| crystal | symmetry | case | method | energy of cleavage [J/m2] |
|---|---|---|---|---|
| beta-GaS | P63/mmc | sheet, 2 layers | MACE-MPA-0+D3(BJ) (machine-learned potential) | 0.32 |
| BiSrS2F | P4/nmm | ultrathin sheet, 2-layer-thick film | SevenNet-l3i5+D3(BJ) (machine-learned potential) | 0.68 |
| SnPtSe4 | P2/m | sheet, 1 layer | PBE+D3(BJ) | 0.50 |
| berndtite (SnS2) | P-3m1 | ultrathin sheet, 2-layer-thick film | DFT (LDA) | 0.17 |